First-principles data

| formula | case | method | remark | result |
|---|---|---|---|---|
| surface reaction CH₃C(O)₂CHC(C)O_ads → CH₃C(O)₂CC(C)O_ads + H_ads on single-crystal Mo(110) | - | rev-vdW-DF2 | this method missed its lab check | barrier height from the adsorbed reactant to the transition state 1.34 eV |
| reaction SiF* → F* + Si* on Si-terminated C49-TiSi2(021) (axes a < c < b) | - | RPBE//rev-vdW-DF2 | the surface itself rearranges | barrier height from the adsorbed reactant to the transition state 1.37 eV |
| dissociation of adsorbed Rh(CH₂CHCH₂) into adsorbed Rh(CH₂CHCH) and an adsorbed H atom on Si-terminated MnP-type RhSi(011) (axes b < a < c) | - | rev-vdW-DF2 | this method missed its lab check; the barrier may be too low, as DFT didn't follow the whole path | barrier height from the adsorbed reactant to the transition state 1.20 eV |
| the reaction Rh(EtCp)(chd)* → Rh(cyclo[CH2CHCHCHCHCH])(EtCp)* + H* on Rh(211) | chd: 1,3-cyclohexadiene | optB88-vdW//rev-vdW-DF2 | the same calculation in rev-vdW-DF2 missed its lab check; further bonds break past the saddle | barrier height from the adsorbed reactant to the transition state 0.63 eV; TS energy vs. gas-phase reactant -2.93 eV |